DFT results

ReCsCl4 [Ama2, No. 40]
functional: r²SCAN+rVV10
cesium 5p occupation number per atom: 6.0
VBM-referenced center of mass of the occupied Cs 5p partial DOS: -6.99 eV
rhenium 5d occupation number per atom: 5.2
VBM-referenced center of mass of the occupied Re 5d partial DOS: -3.14 eV
chlorine 3p occupation number per atom: 5.4
VBM-referenced center of mass of the occupied Cl 3p partial DOS: -2.74 eV

Cu6GeNbS8 [P63mc, No. 186]
functional: r2SCAN meta-GGA
copper 3d occupation number per atom: 9.7
normalized first moment of the occupied Cu 3d projected density of states about EF: -2.13 eV
germanium 4s occupation number per atom: 1.3
normalized first moment of the occupied Ge 4s projected density of states about EF: -10.34 eV
germanium 4p occupation number per atom: 2.1
niobium 4d occupation number per atom: 4.2

Sr5Bi2OS [P4/mmm]
functional: r²SCAN+rVV10
sulfur 3p occupation number per atom: 5.4
VBM-referenced center of mass of the occupied S 3p partial DOS: -2.65 eV

YbPbF7 [P21, No. 4]
functional: r2SCAN meta-GGA
ytterbium 4f occupation number per atom: 13
VBM-referenced center of mass of the occupied Yb 4f partial DOS: -1.07 eV
fluorine 2p occupation number per atom: 5.5
VBM-referenced center of mass of the occupied F 2p partial DOS: -2.77 eV

cubic perovskite CoTlF3
functional: r²SCAN+U
thallium 6s occupation number per atom: 1.9
VBM-referenced center of mass of the occupied Tl 6s partial DOS: -2.17 eV
thallium 6p occupation number per atom: 0.5
VBM-referenced center of mass of the occupied Tl 6p partial DOS: -3.83 eV
cobalt 3d occupation number per atom: 7.1
VBM-referenced center of mass of the occupied Co 3d partial DOS: -2.21 eV

BiEuFr [P4/nmm, No. 129]
functional: r²SCAN+rVV10
europium 5d occupation number per atom: 1.3
europium 4f occupation number per atom: 7.0
VBM-referenced center of mass of the occupied Eu 4f partial DOS: -0.06 eV
bismuth 6s occupation number per atom: 1.7
VBM-referenced center of mass of the occupied Bi 6s partial DOS: -10.32 eV
bismuth 6p occupation number per atom: 4.1

Be2ZnCl6 [C2/c, No. 15]
functional: r2SCAN meta-GGA
zinc 3d occupation number per atom: 10
VBM-referenced center of mass of the occupied Zn 3d partial DOS: -4.91 eV
chlorine 3p occupation number per atom: 5.4
VBM-referenced center of mass of the occupied Cl 3p partial DOS: -1.59 eV

Sr2ScRhO5 [Cmc21]
functional: r2SCAN meta-GGA
scandium 3d occupation number per atom: 1.3
VBM-referenced center of mass of the occupied Sc 3d partial DOS: -3.56 eV
rhodium 4d occupation number per atom: 7.4
VBM-referenced center of mass of the occupied Rh 4d partial DOS: -2.35 eV
oxygen 2p occupation number per atom: 5.1
VBM-referenced center of mass of the occupied O 2p partial DOS: -3.13 eV